{"formula": "rhombohedral CaLa3Rh8", "sg": "R3m", "xc": "DFT-r2SCAN", "plasma frequency [eV]": 3.67, "rms Fermi velocity [×10⁵ m/s]": 4.11, "resistivity times mean free path [×10⁻¹⁶ Ω m²]": 15.9, "lowest plasma frequency [eV]": 3.40, "highest plasma frequency [eV]": 3.80, "resistivity times mean free path along best axis [×10⁻¹⁶ Ω m²]": 15.0}